First-principles data

formula; case; functional; distance from the Gd atom to its nearest neighbour, O (charge +2) [Å]; displacement of the Gd atom from the lattice site (charge +2) [Å]
LiNbO3-type LiTaO3; gadolinium replacing lithium (GdLi); DFT (r2SCAN); 2.18; 0.43